Calculations on La2FeCrO6 (space group P21/c) with r2SCAN+U yield a G of 91 GPa and a Young's modulus (Y) of 234 GPa. Calculations on monoclinic La₄Co₂Sn₅ (space group No. 12) with DFT-r2SCAN yield a G of 36 GPa and a Young's modulus (Y) of 91 GPa. With r2SCAN+U+rVV10, we obtain for Rh2O3(II)-type Fe2O3 (space group Pbcn) a G of 97 GPa and a Young's modulus (Y) of 255 GPa. As measured, Fe2O3 (hematite, R-3c) has a shear modulus of 92.8 GPa (298 K) and a Young's modulus of 275 GPa. Calculations on orthorhombic Ba₈MgCdSc₂Ru₂Mo₂O₂₄ (space group No. 25) with r2SCAN+U+rVV10 yield a G of 87 GPa and a Young's modulus (Y) of 218 GPa. With r2SCAN+U, we obtain for orthorhombic Fe₂MoO₆ (space group No. 41) a G of 41 GPa and a Young's modulus (Y) of 108 GPa. With DFT-r2SCAN, we obtain for trigonal Ca₂FeCu₂ZnAs₄ (space group No. 156) a G of 33 GPa and a Young's modulus (Y) of 85 GPa. With DFT-r2SCAN, we obtain for orthorhombic CeMgScN₃ (space group No. 44) a G of 66 GPa and a Young's modulus (Y) of 171 GPa. Calculations on orthorhombic BaAu₂GeS₄ (space group No. 50) with DFT-r2SCAN yield a G of 13 GPa and a Young's modulus (Y) of 35 GPa. With r2SCAN+rVV10, we obtain for rhombohedral Rb₃SbTe₄ (space group No. 161) a G of 4 GPa and a Young's modulus (Y) of 11 GPa. With DFT (LDA), we obtain for hexagonal MoGa₂As₄ (space group No. 187) a G of 45 GPa and a Young's modulus (Y) of 116 GPa. Calculations on cubic MgCr₃Se₄ (space group No. 221) with DFT-r2SCAN yield a G of 46 GPa and a Young's modulus (Y) of 115 GPa. Calculations on cubic LiMn₂Ga (space group No. 225) with DFT-r2SCAN yield a G of 55.4 GPa and a Young's modulus (Y) of 132 GPa. Calculations on rhombohedral lead titanium oxide (space group No. 148) with r2SCAN+rVV10 yield a G of 19 GPa and a Young's modulus (Y) of 44 GPa. Experiment gives PbTiO3 (P4mm) a Young's modulus of 81 GPa (298 K). Calculations on rhombohedral calcium titanium trioxide (space group No. 161) with DFT-r2SCAN yield a G of 79 GPa and a Young's modulus (Y) of 201 GPa. As measured, CaTiO3 (perovskite, Pnma) has a shear modulus of 104 GPa (isotropic aggregate). With DFT-r2SCAN, we obtain for cubic HfTaFe₄ (space group No. 216) a G of 104 GPa and a Young's modulus (Y) of 260 GPa. With DFT-r2SCAN, we obtain for cubic ScTi₇Fe₈ (space group No. 221) a G of 109 GPa and a Young's modulus (Y) of 276 GPa. With DFT-r2SCAN, we obtain for tetragonal PdAu (space group No. 141) a G of 47 GPa and a Young's modulus (Y) of 129 GPa. Calculations on triclinic Fe₃InGaO₆ (space group No. 1) with r2SCAN+U yield a G of 30 GPa and a Young's modulus (Y) of 84 GPa. With r2SCAN+rVV10, we obtain for CaPb2SnPo2Te2 (space group Pmmm) a G of 25 GPa and a Young's modulus (Y) of 63 GPa. Calculations on tetragonal Co₁₀Be₁₁Al₅ (space group No. 123) with DFT-PBEsol yield a G of 127 GPa and a Young's modulus (Y) of 309 GPa. Calculations on Mo5O14Cl2 (space group Cm) with r2SCAN+rVV10 yield a G of 32 GPa and a Young's modulus (Y) of 76 GPa. Calculations on tetragonal RbNaLiMn₃P₃ (space group No. 99) with r2SCAN+rVV10 yield a G of 28 GPa and a Young's modulus (Y) of 68 GPa. Calculations on η-carbide Mo₃Mn₃C with DFT-r2SCAN yield a G of 125 GPa and a Young's modulus (Y) of 305 GPa. With r2SCAN+U+rVV10, we obtain for orthorhombic Cs₃FeI₅ (space group No. 65) a G of 7 GPa and a Young's modulus (Y) of 18 GPa.